chd* → cyclo[CH₂CHCHCHCHCH]* + H* on Rh(111) at an Cl precoverage of 6.0 nm⁻², 1.01 nm² cell, chd: 1,3-cyclohexadiene | r2SCAN+rVV10//rev-vdW-DF2 (remark: the same calculation in rev-vdW-DF2 missed its lab check on clean surfaces' barriers; the layer rearranges into a higher form than its reference, and a lower one may exist; the slab's lower magnetic state isn't used; the clean surface's value is doubtful) | ΔEa,app (covered − clean), with gas-phase reference states 1.21 eV
I in place of one Al atom 2.1 Å below the Al/Ru-terminated RuAl(110) surface | r2SCAN+rVV10 on rescaled rev-vdW-DF2 geometries (remark: the same calculation in rev-vdW-DF2 missed its lab check on pure metals; the slab may have a lower magnetic state) | I-for-Al substitutional energy with μ(I) = E(HI, gas) − ½E(H₂, gas) and μ(Al) = E(solid Al) per atom 3.36 eV | seg. energy (ref. like site at depth 4.2 Å, negative favors this site) 0.08 eV